At the PBEsol ΔSCF on r2SCAN+rVV10 geometries level, an O atom (in C9H21O3Ti; bonded to C and Ti, and to Al of the surface; one of 2 alike) of the adsorbed product of the step O-H* + Ti(OiPr)4 → O-Ti(OiPr)3* + iPrOH on chlorinated α-Al2O3 (0001), terminal Cl at 5.1 nm⁻², bridging OH at 5.1 nm⁻² (θ = 0.73 nm⁻²) (remark: not checked against measurements; the product may have lower forms) shows an O 1s binding energy shift referenced to the O bonded to C and Ti in gas-phase TTIP of 2.26 eV.
According to r2SCAN ΔSCF, an O atom (neighbours Ga at 1.75 Å (which has 3 O), In at 2.15 Å (5 O), In at 2.26 Å (7 O); 2.79 Å from the defect) at an O vacancy (charge +2; the missing O was bonded to 2 Ga; nearest metals Ga at 2.2 Å, Ga at 2.7 Å, Ga at 2.9 Å, In at 3.4 Å and In at 3.5 Å) in amorphous oxide of In and Ga in the atomic ratio 1:2 (remark: not checked against measurements; a learned potential made the glass; without the cell's charged background, about 0.2 eV higher per unit of positive charge) has an O 1s core-level shift (CLS) from the mean O binding energy in the pristine film of 0.24 eV.
According to r2SCAN ΔSCF on HSE06 geometries, an O atom (bonded to 2 Si at 1.58 to 1.69 Å with an angle of 145°; 2.2 Å from the defect's centre; 0.9 Å into the amorphous SiO2 from the interface at the C face (000-1) of 4H-SiC) at interstitial H (charge -1; 0.2 Å into the amorphous SiO2 from the interface at the C face (000-1) of 4H-SiC) in a stack of SiO2/4H-SiC structure (polar faces) after nitridation (remark: atoms' shifts narrowly missed their lab check; one small model of the interface; atoms move off their sites) has an O 1s core-level shift with respect to the mean binding energy in the interior of a-SiO2 without the defect of -1.85 eV.
At the PBEsol ΔSCF on HSE06 geometries level, an added O atom (bonded to 1 H at 0.97 Å and 1 Si at 1.60 Å with an angle of 120°; 4.8 Å into the amorphous SiO2 from the interface) at a Si dangling bond (backed by three O) with added OH (charge 0; 4.5 Å into the amorphous SiO2 from the interface) in a stack of SiO2/Si0.75Ge0.25(110) strained to Si (remark: atoms' shifts narrowly missed their lab check; one small model of the interface) shows an O 1s core-level shift with respect to the mean binding energy in the interior of a-SiO2 without the defect of -0.42 eV, an initial-state component of the O 1s binding-energy shift, referenced to the average peak position inside the pristine a-SiO2 of -0.69 eV and an O 1s final-state shift, referenced to the mean peak position in the interior of the pristine amorphous SiO2 of 0.27 eV.
According to LAK ΔSCF on r2SCAN geometries, an O atom (neighbours Zn at 1.91 Å (which has 4 O), Zn at 2.05 Å (5 O), In at 2.16 Å (5 O), In at 2.42 Å (5 O); 2.99 Å from the defect) at an O vacancy holding two H (charge 0; as two H on metals; the missing O was bonded to 2 In and 2 Zn; nearest metals Zn at 1.8 Å, In at 2.2 Å, In at 2.4 Å, Zn at 2.6 Å and Ga at 3.3 Å) in amorphous In-Ga-Zn oxide (In:Ga:Zn = 1:1:2) (remark: not checked against measurements; a learned potential made the glass) has an O 1s core-level shift (CLS) from the mean O binding energy in the pristine film of -0.67 eV.
At the LAK ΔSCF on r2SCAN geometries level, an O atom (of a hydroxyl; neighbours In at 2.25 Å (which has 3 O), In at 2.27 Å (6 O), In at 2.34 Å (6 O); H at 0.986 Å; 0.99 Å from the defect) at interstitial H (charge -1; as a hydroxyl; nearest metals In at 2.3 Å, Zn at 2.5 Å, In at 2.5 Å, In at 2.7 Å and Zn at 3.0 Å) in amorphous phase of In-Ga-Zn-O with 5:1:3 cation stoichiometry (remark: a learned potential made the glass; metals trap two of the electrons, and in HSE06 such forms are almost never as stable as charge +1; includes a lasting rearrangement of the glass; without the cell's charged background, about 0.2 eV higher per unit of positive charge) shows an O 1s core-level shift (CLS) from the mean O binding energy in the pristine film of 1.21 eV.
At the HSE06 ΔSCF on r2SCAN+rVV10 geometries level, an O atom (in FeHO; bonded to H and Fe; accepting an H bond from O) of the adsorbed product of the step O-Fe(C5H5)* + H2O → O-Fe(OH)* + CpH (earlier: FeCp2 binds at O-H and loses Cp as CpH) on low-cristobalite SiO2 (101) facet terminated by single silanols at 4.9/nm² (θ = 0.61 nm⁻²) (remark: not checked against measurements; the product may have lower forms) shows an O 1s CLS relative to O coordinated to 2 H in an isolated H2O molecule of -2.86 eV.
According to HSE06 ΔSCF on r2SCAN geometries, Li_Mg–H_i in rock salt MgO (charge 0, atom: O with 1 H at 0.98 Å, 5 Mg at 2.14 to 2.24 Å and 1 Li at 2.48 Å, 1.0 Å from the defect) (remark: such values missed their lab check) has an O 1s binding energy shift with respect to the pristine bulk of 2.61 eV.
At the r2SCAN ΔSCF on HSE06 geometries level, an O atom (bonded to 3 Zr at 2.05 to 2.11 Å; 3.4 Å from the defect's centre; 4.9 Å into the amorphous ZrO2 from the interface) at interstitial H (charge +1; 4.1 Å into the amorphous ZrO2 from the interface) in a stack of a-ZrO2/a-Al2O3 stack (remark: atoms' shifts narrowly missed their lab check; one small model of the interface) shows an O 1s core-level shift relative to the same atom in the defect-free structure of 0.18 eV.
According to PBEsol ΔSCF on r2SCAN+rVV10 geometries, an O atom (in OH; bonded to H, and to 2 La of the surface; accepting an H bond from O) of reacted H2O2 (split into 2 × OH (on La)) on bare hexagonal La2O3(0001) (coverage 0.83 per nm²) (remark: not checked against measurements; other products may be lower; a little less sure, as it converged slowly) has an O 1s CLS vs. gaseous H2O2 (O site bonded to H and O) of -5.71 eV.
According to HSE06 ΔSCF on r2SCAN geometries, an O atom (neighbours Ga at 1.87 Å (which has 4 O), Ga at 1.89 Å (5 O), Ga at 2.14 Å (6 O)) in amorphous In-Ga-Zn oxide (In:Ga:Zn = 1:4:1) (defect-free, quenched sample 6) (remark: not checked against measurements; a learned potential made the glass) has an O 1s core-level shift (CLS) from the mean O binding energy in the pristine film of -0.48 eV.
According to r2SCAN ΔSCF, an O atom (neighbours Zn at 1.90 Å (which has 4 O), Zn at 1.99 Å (5 O), In at 2.03 Å (4 O); 3.15 Å from the defect) at an O vacancy holding one H (charge +1; as H on metal; the missing O was bonded to 1 In and 2 Zn; nearest metals Zn at 1.8 Å, Zn at 1.9 Å, In at 2.4 Å, In at 3.4 Å and Zn at 3.5 Å) in amorphous oxide of In and Zn in the atomic ratio 1:1 (remark: not checked against measurements; a learned potential made the glass; without the cell's charged background, about 0.2 eV higher per unit of positive charge) has an O 1s core-level shift (CLS) from the mean O binding energy in the pristine film of -0.08 eV.
At the LAK ΔSCF on r2SCAN geometries level, an O atom (neighbours In at 2.08 Å (which has 5 O), In at 2.12 Å (6 O), In at 2.15 Å (6 O), In at 2.18 Å (6 O)) in amorphous phase of In-Ga-Zn-O with 3:2:1 cation stoichiometry (quenched sample no. 8, free of defects) (remark: not checked against measurements; a learned potential made the glass) shows an O 1s core-level shift (CLS) from the mean O binding energy in the pristine film of -0.22 eV.
According to r2SCAN ΔSCF on r2SCAN+rVV10 geometries, an O atom (bonded to C; O-C 1.15 Å; one of 2 alike) of intact adsorbed dicobalt hexacarbonyl tert-butylacetylene on clean (110) surface of RuAl (θ = 1.00 nm⁻²) (remark: not checked against measurements; partly dissociated, with a bond stretched by over 18%; at best metastable, as a reacted form is lower; a charge-transfer final state, so the main line may lie higher) has a ΔE_B(O 1s) + Φ(adsorbate-free surface), relative to gaseous Co2(CO)6(HC≡CtBu), O bonded to C of -2.58 eV and a final-state (screening) part of the O 1s shift (relative to O bonded to C in gaseous CCTBA, after adding the adsorbate-free surface's work function) of -2.01 eV.
According to r2SCAN ΔSCF, an O atom (neighbours Zn at 2.01 Å (which has 4 O), Zn at 2.04 Å (5 O), In at 2.16 Å (6 O), In at 2.17 Å (5 O)) in amorphous oxide of In and Zn in the atomic ratio 1:2 (quenched sample no. 6, free of defects) (remark: not checked against measurements; a learned potential made the glass) has an O 1s core-level shift (CLS) from the mean O binding energy in the pristine film of -0.21 eV.
At the PBEsol ΔSCF on r2SCAN+rVV10 geometries level, an O atom (bonded to C, and to In of the surface) of intact adsorbed acetic acid on (111)-oriented bixbyite In2O3 with a bare surface (θ = 0.56 nm⁻²) (remark: not checked against measurements; at best metastable, as a reacted form is lower) shows an O 1s XPS chemical shift referenced to the O atom bonded to C in the free AcOH molecule of -2.91 eV.
According to HSE06 ΔSCF on r2SCAN geometries, an O atom (neighbours Ga at 1.86 Å (which has 4 O), Zn at 1.97 Å (5 O), Zn at 2.03 Å (4 O), Zn at 2.07 Å (4 O)) in amorphous phase of In-Ga-Zn-O with 1:3:6 cation stoichiometry (quenched sample no. 6, free of defects) (remark: not checked against measurements; a learned potential made the glass) has an O 1s core-level shift (CLS) from the mean O binding energy in the pristine film of 0.01 eV.
At the LAK ΔSCF on r2SCAN geometries level, an O atom (bonded to 2 Ta at 1.88 to 1.97 Å with an angle of 138°; 2.5 Å from the defect's centre; 4.1 Å into the amorphous Ta2O5 from the electrode's outer plane) at interstitial O (1.8 Å into the amorphous Ta2O5 from the electrode's outer plane) in a stack of amorphous Ta2O5 sandwiched between TiN(001) electrodes with 5.2 additional O atoms/nm² (remark: atoms' shifts narrowly missed their lab check; one small model of the interface; includes a wider rearrangement of the stack; the shift's zero is unsure by a few tenths of an eV) shows an O 1s XPS chemical shift from the mean binding energy 3–5.5 Å from the metal electrode in defect-free amorphous Ta2O5 of -0.21 eV.
At the PBEsol ΔSCF on r2SCAN geometries level, F on O's site next to La on Zr's site in monoclinic ZrO2 (P21/c) (charge 0, on the O site with 3 Zr at 2.05 to 2.16 Å, atom: O with 2 Zr at 1.99 to 2.11 Å and 1 La at 2.25 Å, 2.3 Å from the defect) (remark: such values missed their lab check) shows an O 1s XPS chemical shift vs. the equivalent site in the defect-free crystal of -0.29 eV and an O 1s XPS chemical shift vs. the mean of all oxygen sites in the defect-free crystal of -0.51 eV.
According to PBEsol ΔSCF on HSE06 geometries, an O atom (bonded to 1 Al at 1.78 Å, 1 Ga at 1.88 Å and 1 In at 2.23 Å; 2.0 Å from the defect's centre; 0.5 Å into the amorphous InGa3Zn2O8 from the interface) at an O vacancy (charge 0; 0.2 Å into the amorphous InGa3Zn2O8 from the interface) in a stack of a-Al2O3/a-InGa3Zn2O8 stack (remark: atoms' shifts narrowly missed their lab check; one small model of the interface) has an O 1s core-level shift relative to the same atom in the defect-free structure of -0.48 eV, an initial-state O 1s binding energy shift relative to the same atom in the defect-free structure of -0.51 eV and an O 1s chemical shift due to final-state effects, relative to the same atom in the defect-free system of 0.03 eV.
At the PBEsol ΔSCF on r2SCAN+rVV10 geometries level, an O atom (bonded to H and C, and to Ti of the surface; donating an H bond to F) of intact adsorbed MeOH on fluorinated (110) face of rutile-phase TiO2 carrying 5.2 terminal and 5.2 bridging fluorine atoms per square nanometer (θ = 0.87 nm⁻²) (remark: not checked against measurements; one of several forms of this termination; the surface is metastable, as it has a lower form) shows an O 1s CLS (ref. O bonded to H and C in MeOH gas) of 0.42 eV.
According to r2SCAN ΔSCF, La on Hf's site next to S on O's site in monoclinic HfO2 (P21/c) (charge -1, on the O site with 3 Hf at 2.04 to 2.14 Å, atom: O with 2 Hf at 1.97 to 2.09 Å and 1 La at 2.25 Å, 2.2 Å from the defect) (remark: such values missed their lab check) has an O 1s XPS chemical shift vs. the equivalent site in the defect-free crystal of -0.54 eV, an O 1s XPS chemical shift vs. the mean of all oxygen sites in the defect-free crystal of -0.79 eV, an initial-state component of the oxygen 1s XPS chemical shift, referenced to the same crystallographic site in the defect-free host of -0.51 eV and a screening contribution to the O 1s binding-energy shift with respect to the corresponding site in the pristine crystal of -0.03 eV.
At the HSE06 ΔSCF on r2SCAN geometries level, an O atom (neighbours Ga at 1.89 Å (which has 4 O), Zn at 1.92 Å (3 O), Zn at 2.15 Å (4 O), Zn at 2.25 Å (5 O)) in amorphous oxide of Ga and Zn in the atomic ratio 1:5 (quenched sample no. 3, free of defects) (remark: not checked against measurements; a learned potential made the glass) shows an O 1s core-level shift (CLS) from the mean O binding energy in the pristine film of 0.62 eV.
At the LAK ΔSCF on r2SCAN geometries level, an O atom (neighbours Zn at 1.95 Å (which has 4 O), Zn at 1.98 Å (3 O), In at 2.08 Å (5 O), Zn at 2.23 Å (5 O); 2.74 Å from the defect) at an O vacancy with one H 4.2 Å away (charge -1; as H on metal; the missing O was bonded to 2 In, 1 Ga and 1 Zn; the metals nearest to the vacant site are In at 1.6 Å, In at 2.0 Å, Zn at 2.2 Å, Ga at 3.3 Å and Ga at 3.4 Å) in a-InGaZnO4 (remark: not checked against measurements; a learned potential made the glass; metals trap two of the electrons, and in HSE06 such forms are almost never as stable as charge +1; without the cell's charged background, about 0.2 eV higher per unit of positive charge) shows an O 1s core-level shift (CLS) from the mean O binding energy in the pristine film of -0.35 eV.
At the PBEsol ΔSCF on HSE06 geometries level, an O atom (bonded to 1 H at 0.99 Å and 2 In at 2.26 to 2.30 Å; bonded to the added H; 4.5 Å into the bixbyite In2O3 from the interface) at Mg on In's site with added H (charge 0; 3.8 Å into the bixbyite In2O3 from the interface) in a stack of Al2O3 (amorphous) on In2O3(001) (bixbyite) (remark: atoms' shifts narrowly missed their lab check; one small model of the interface) shows an O 1s core-level shift relative to the same atom in the defect-free structure of 1.36 eV, an initial-state O 1s binding energy shift relative to the same atom in the defect-free structure of 0.57 eV and an O 1s chemical shift due to final-state effects, relative to the same atom in the defect-free system of 0.79 eV.
At the LAK ΔSCF on r2SCAN geometries level, an O atom (neighbours Zn at 1.96 Å (which has 4 O), In at 2.11 Å (5 O), In at 2.15 Å (4 O), In at 2.40 Å (5 O); 2.64 Å from the defect) at an O vacancy holding two H (charge 0; as two H on metals; the missing O was bonded to 3 In and 1 Zn; nearest metals In at 2.2 Å, Zn at 2.2 Å, In at 2.3 Å, In at 2.5 Å and Ga at 3.2 Å) in amorphous phase of In-Ga-Zn-O with 4:1:1 cation stoichiometry (remark: not checked against measurements; a learned potential made the glass) shows an O 1s core-level shift (CLS) from the mean O binding energy in the pristine film of 0.08 eV.
At the HSE06 ΔSCF level, an O atom (bonded to 1 H at 0.99 Å and 3 Hf at 2.14 to 2.40 Å; bonded to the added H; 2.6 Å into the amorphous HfO2 from the interface) at interstitial H (charge +1; 1.8 Å into the amorphous HfO2 from the interface) in a stack of a-HfO2/a-InGaZn4O7 stack (remark: atoms' shifts narrowly missed their lab check; one small model of the interface) shows an O 1s core-level shift with respect to the mean binding energy in the interior of a-HfO2 without the defect of 1.86 eV.
According to HSE06 ΔSCF on r2SCAN geometries, an O atom (neighbours Zn at 1.88 Å (which has 4 O), Zn at 2.01 Å (5 O), In at 2.12 Å (6 O); 2.95 Å from the defect) at an O vacancy (charge +2; the missing O was bonded to 2 In and 1 Zn; nearest metals In at 2.1 Å, Zn at 2.4 Å, In at 3.0 Å, Zn at 3.0 Å and In at 3.2 Å) in amorphous oxide of In and Zn in the atomic ratio 2:1 (remark: not checked against measurements; a learned potential made the glass; includes a lasting rearrangement of the glass; without the cell's charged background, about 0.2 eV higher per unit of positive charge) has an O 1s core-level shift (CLS) from the mean O binding energy in the pristine film of -1.02 eV.
At the PBEsol ΔSCF on r2SCAN+rVV10 geometries level, an O atom (in a molecule with no bond to the surface; bonded to C and Si; accepting 2 H bonds from O) of intact adsorbed SiMe3(OMe) on Si(100)-(2×1), with one OH and one H on each dimer, and every OH on the same side of the row (coverage 0.85 per nm²) (remark: not checked against measurements; the surface is metastable, as it has a lower form) shows a core-level O 1s binding-energy shift (relative to O bonded to C and Si in gaseous SiMe3(OMe)) of 0.11 eV.
At the HSE06 ΔSCF on r2SCAN geometries level, the O atom (of those within 4 Å) whose 1s level changes most at an O vacancy (charge 0) in amorphous phase of In-Ga-Zn-O with 2:1:2 cation stoichiometry (remark: not checked against measurements; a learned potential made the glass; some sites may ionize in a larger cell; some sites include a lasting rearrangement of the glass) shows an average O 1s BE shift for the 3 sites with 1 In and 2 Ga nearest neighbors (vs. the O mean in the defect-free film) of 0.05 eV.
At the LAK ΔSCF on r2SCAN geometries level, an O atom (neighbours Ga at 1.92 Å (which has 4 O), In at 2.19 Å (6 O), In at 2.21 Å (5 O), In at 2.43 Å (6 O); 2.69 Å from the defect) at an O vacancy (charge +2; the missing O was bonded to 3 In and 1 Zn; nearest metals In at 2.2 Å, Zn at 2.4 Å, In at 2.4 Å, In at 2.5 Å and Zn at 2.8 Å) in amorphous phase of In-Ga-Zn-O with 2:1:3 cation stoichiometry (remark: not checked against measurements; a learned potential made the glass; without the cell's charged background, about 0.2 eV higher per unit of positive charge) shows an O 1s core-level shift (CLS) from the mean O binding energy in the pristine film of 0.74 eV.
According to HSE06 ΔSCF, an O atom (bonded to 2 Si at 1.63 to 1.64 Å with an angle of 135°; 2.8 Å from the defect's centre; 4.4 Å into the amorphous Si4O5N2 from the other interface) at an O vacancy (charge 0; 4.2 Å into the amorphous Si4O5N2 from the interface) in a stack of Si4O5N2-on-silicon system with (001) substrate orientation (remark: atoms' shifts narrowly missed their lab check; one small model of the interface) has an O 1s core-level shift relative to the same atom in the defect-free structure of 0.04 eV.